Calculated properties

| Crystal | Symmetry | Case | Theory | Remark | Energy of substitution [eV] |
|---|---|---|---|---|---|
| rock-salt indium arsenide | - | bismuth substituting for arsenic, 1 of 16 replaced | HSE06 | doubtful: it includes the strain energy of another functional's geometry | 0.5 |
| Bi₂CsCuS₄ | P2₁/m | tellurium substituting for sulfur (next to 4 Bi), 1 of 16 replaced | PET-OMAD-S (machine-learned potential) | - | 0.6 |
| In₂SbSe | P4/mmm | bismuth substituting for indium (next to 2 Sb and 4 Se), 1 of 16 replaced | r²SCAN+SOC | doubtful: it includes the strain energy of another functional's geometry | 0.7 |
| rhombohedral BaBiO3 | R-3 | Ge substituting for Bi (site 2 of 2), 1 in 6 | r²SCAN | - | -1.4 |
| PbO2 | Pnma | Al substituting for Pb, 1 in 8 | GGA-PBEsol | - | -2.7 |
| beta-W-type InNb₃ | - | vanadium substituting for niobium, 1 of 24 replaced | HSE06 | doubtful: it includes the strain energy of another functional's geometry | 0.4 |
| C₂Sc₃ | R-3c | lutetium substituting for scandium, 1 of 18 replaced | HSE06 | doubtful: the cells may differ in a second way, such as a distortion that only some of them made, so their differences needn't come from the stated change | 0.2 |
| Hf₃N₄Nb | R-3m | tantalum substituting for niobium, 1 of 4 replaced | GGA-PBEsol | - | 0.2 |
| Cu₃InSn₄Sr₂ | C222 | calcium substituting for strontium, 1 of 6 replaced | GGA-PBEsol | - | 0.3 |
| 2H-NbSe2 | P63/mmc | Bi substituting for Se, 1 in 36 | rVV10 | - | 1.7 |
| AlC₂Zr₃ MAX phase | P6₃/mmc | zinc substituting for aluminum, 1 of 6 replaced | SevenNet-0 (machine-learned potential) | - | 0.5 |
| BIr₆Ti₂ | Fm-3m | niobium substituting for titanium, 1 of 8 replaced | r²SCAN | - | 0.9 |
| 1T-titanium disulfide | - | selenium substituting for titanium, 1 of 9 replaced | LDA | doubtful: it includes the strain energy of another functional's geometry | 5.1 |
| rock-salt InSe | Fm-3m | Na substituting for In, 1 in 16 | PET-OMAD-S (machine-learned potential) | - | -1.3 |
| stannite-type CZTS | - | selenium substituting for tin, 1 of 4 replaced | GGA-PBEsol | - | 2.4 |
| Ba₂PtSi | Amm2 | rubidium substituting for barium (next to 6 Ba, 3 Pt and 4 Si), 1 of 16 replaced | GGA-PBEsol | - | 1.1 |